Calculated properties

compound	symmetry	system	theory	remark	result
GaMgPd₅	#123	neutral vacant Pd site (11-fold site), cell size N_atoms = 28	DFT-PBEsol	-	near-Fermi-level density of states (DOS, window half-width ≈ 0.4 eV) 0.650 states/eV per atom
ordered Ge₂.₅Si₂.₅C	#1	neutral vacant Ge site (site 2 of 5), supercell size: 48 atoms, reference: pure elements	SOGGA	doubtful: it includes the strain energy of another functional's geometry	formation energy E_f 0.87 eV
NbVCu2Ge4	P4mm	Mo substituting for V, 1 in 4	hybrid DFT (HSE06)	-	substitutional energy 0.33 eV
tricopper silicide	#194	(0001) surface, 8.1 Å slab	DFT-PBEsol	-	near-Fermi-level density of states (DOS, window half-width ≈ 0.2 eV) 0.274 states/eV per atom
ordered Y₃RhAl₀.₅In₂.₅Ge₂	#38	-	GAM	doubtful: it includes the strain energy of another functional's geometry	heat of formation -0.52 eV/atom
MgNi₄O₈	#166	N-on-O substitution (3-fold site), 3.12% N-doped	DFT-PBEsol	-	a-axis length 5.638 Å; cell length c 14.60 Å; ⟨dNN⟩ (dopant site, 3-fold coordination) 1.862 Å; ΔV/V (per-atom volumes) -0.227 %
Ba₂Ir₂O₃S	#6	-	mBEEF	-	near-Fermi-level density of states (DOS, window half-width ≈ 0.4 eV) 0.351 states/eV per atom
Rh₃Si	#140	-	DFT (LDA)	doubtful: it includes the strain energy of another functional's geometry	heat of formation -0.50 eV/atom
Mg₅Zn	#123	(110) surface, 8.9 Å slab	DFT (LDA)	doubtful: it includes the strain energy of another functional's geometry	E_surf 0.82 J/m^2
CrMo₄Nb	#10	-	hybrid DFT (HSE06)	-	near-Fermi-level density of states (DOS, window half-width ≈ 0.4 eV) 0.449 states/eV per atom
Bi₂Ir	#12	(001) surface, 5.8 Å slab	DFT-PBEsol	doubtful: the cells may differ in a second way, such as a distortion that only some of them made, so their differences needn't come from the stated change	workfunction 4.15 eV
Ge₂Pt₄Sr₃	#12	-	PET-MAD-S 1.6 (machine-learned potential)	-	heat of formation -0.93 eV/atom
chalcopyrite-type CuN₂P	-	Bi-on-Cu substitution, 1 out of 8	DFT (r2SCAN)	-	a-axis length 4.608 Å; cell length c 7.639 Å; ⟨dNN⟩ (dopant site, 4-fold coordination) 2.363 Å; ΔV/V (per-atom volumes) 6.295 %
Al₃C₄Nb₈Ru	#44	neutral native Ru interstitial, supercell size: 32 atoms, reference: pure elements	DFT (r2SCAN)	-	formation energy E_f 0.28 eV
Ir	C2/m	neutral N interstitial, 27-atom cell	DFT (r2SCAN)	-	maximum change in position of a host atom 0.329 Å
B2 RuTi	-	Zn-on-Ru substitution, 1 out of 16	DFT (LDA)	-	near-Fermi-level density of states (DOS, window half-width ≈ 0.4 eV) 0.383 states/eV per atom